## HfN (space group No. 225), Ni interstitial
PBEsol on r2SCAN geometries results
remark: not checked against measurements; it pushes an atom of N off its site
solution energy (against bulk Ni): 6.45 eV

## reaction Al(acac)(CH3)2* → Al(CH3)2* + acac* on Ru(0001), acac: acetylacetonate
RPBE//rev-vdW-DF2 results
remark: a pose with a barely broken bond is lower; only an estimate, as no saddle converged; further bonds break past the saddle; the reactant is unbound in this method, so this means little
activation barrier from the adsorbed reactant: 0.94 eV